Computed values

* Bi2TaNbO8 [P2]: AM05 one-third of the trace of the high-frequency dielectric tensor 6.598, n_avg (long-wavelength limit, mean over directions) 2.569
* Sn2Pb3SeTe4 [#160]: rVV10 computed electronic band gap 0.39 eV